Sc2CuGe2 (space group C2/m)
functional: r²SCAN
density: 5.70 g/cc
atomisation energy per atom: 4.68 eV/atom
electronic density of states at the Fermi level N(E<sub>F</sub>): 0.467 per eV per atom

Li2UF6 (space group P31m)
functional: r2SCAN+U
density: 6.13 g/cc

SnRuSe (space group Pmn21)
functional: r2SCAN+rVV10
density: 8.49 g/cc
ΔE vs. competing phases: -3 meV atom⁻¹
atomisation energy per atom: 4.63 eV/atom

huntite-type holmium aluminum borate
functional: r²SCAN
density: 4.46 g/cc
ΔE vs. competing phases: -11 meV atom⁻¹